Computed values

Q: What does DFT (PBEsol) give for a 2D sheet of tungsten molybdenum sulfide (W2MoS6) (+2.4% uniaxial strain along a shortest lattice vector)?
A: The in-plane strain perpendicular to the loading direction is -0.532 %.

Task: estimate the MACE-MPA-0 (machine-learned potential) result for magnesium copper oxide (MgCu3O4) in No. 156.
Answer: softest optical mode frequency at q = 0 (negative if unstable) 28.62 cm^-1

Task: estimate the WC result for ordered Cd0.2Zn0.8S0.8Te0.2 in No. 160 (-1% biaxial strain in the (0001) plane) (remark: doubtful: the gap is so narrow that the bands may be crossed or inverted).
Answer: computed E_g 0.12 eV

Task: estimate the DFT-LDA result for ZrNi3 intermetallic in No. 221 (on the lattice of TiNi3).
Answer: largest local spin magnetic moment μ_spin 0.000 μ_B

Task: estimate the PET-OMAD-S (machine-learned potential) result for a 2D sheet of BiSb5Se9 (+1.6% uniaxial strain in its plane, at right angles to a shortest lattice vector).
Answer: ΔE vs. the undeformed cell 1.005 meV per atom and in-plane uniaxial stress (+ tensile, − compressive) 0.700 N/m

Task: estimate the HSE06@PBE result for ordered In0.5Ga0.5Se in No. 156 (+3% uniaxial strain along [11-20]).
Answer: computed E_g 0.71 eV

Q: What does DFT (PBE) give for Sr2LaFeO6 in R-3?
A: The cell parameter a is 5.954 Å, the unit-cell parameter c is 13.93 Å, the mass per unit volume is 5.430 g/cc and the mean nearest-neighbour (NN) spacing is 2.069 Å.

Task: estimate the PBE+D3 result for nitratine (NaNO3) in R-3c (-1.2% biaxial strain in the (0001) plane).
Answer: computed direct band gap 3.321 eV

Q: What does HSE06@PBE give for Al2PAs in P3m1 (+1% biaxial strain in the (0001) plane)?
A: The computed E_g is 2.05 eV.

Task: estimate the B3LYP result for Cd5S3Se2 in R3m.
Answer: computed E_g 1.99 eV

Q: What does MACE-MPA-0 (machine-learned potential) give for YGaO3 in R-3 (R-3 order with 43% unlike pairs)?
A: The heat of formation is -2.68 eV atom⁻¹.

Q: What does DFT (PBE) give for MgHgZn2S4 in P3m1?
A: The directional harmonic mean hole mass ⟨1/m_h*⟩⁻¹ is 0.454 m0.